DFT results

When Cu$_{3}$Pt (Pmm2) is calculated with DFT-PBEsol (remark: doubtful), the mean Fermi velocity ⟨v$_{F}$⟩ is 6.312 10⁵ m/s.
We ran MS2 on CoGe (P6$_{3}$/mmc) (remark: doubtful) and found that its mean Fermi velocity ⟨v$_{F}$⟩ is 5.282 10⁵ m/s.
We ran DFT-r2SCAN on SnGe (C2/m) (ε$_{biax}$ = -3.6% in the (010) plane, all other strains zero) (remark: doubtful) and found that its mean Fermi velocity ⟨v$_{F}$⟩ is 9.906 10⁵ m/s.
We ran r2SCAN+SOC on HfPo (F$\bar{4}$3m) (remark: doubtful) and found that its mean Fermi velocity ⟨v$_{F}$⟩ is 2.342 10⁵ m/s.
We ran PBEsol+D3 on BiInAu$_{2}$ (P4/mmm) (uniaxially strained by -2.25% along [100]) (remark: doubtful) and found that its mean Fermi velocity ⟨v$_{F}$⟩ is 9.789 10⁵ m/s.
When PdSe (P63/mmc) is calculated with r2SCAN+rVV10 (remark: doubtful), the mean Fermi velocity ⟨v$_{F}$⟩ is 4.624 10⁵ m/s.
When V$_{2}$C (P$\bar{3}$m1) is calculated with OFR2 (remark: doubtful), the mean Fermi velocity ⟨v$_{F}$⟩ is 2.200 10⁵ m/s.
When InCuPd$_{2}$ (P4/mmm) ((110) biaxial strain, ε = +1%) is calculated with DFT-PBEsol (remark: doubtful), the mean Fermi velocity ⟨v$_{F}$⟩ is 6.054 10⁵ m/s.
When Ga$_{3}$Y (Pm$\bar{3}$m) ((001) biaxial strain, ε = -3%) is calculated with LAK (remark: doubtful), the mean Fermi velocity ⟨v$_{F}$⟩ is 7.234 10⁵ m/s.
We ran TPSS on hexagonal close-packed Mg (ε$_{biax}$ = +3% in the (0001) plane, all other strains zero) and found that its mean Fermi velocity ⟨v$_{F}$⟩ is 10.08 10⁵ m/s and its mean biaxial stress (tension positive) is 2.424 GPa.
When Cd$_{2}$Mn (P4/mmm) (same cell size and shape as MnAl$_{2}$) is calculated with DFT-PBEsol (remark: doubtful), the mean Fermi velocity ⟨v$_{F}$⟩ is 3.571 10⁵ m/s.
We ran DFT-r2SCAN on Ga$_{2}$TeS (P4/mmm) (remark: doubtful) and found that its mean Fermi velocity ⟨v$_{F}$⟩ is 9.319 10⁵ m/s.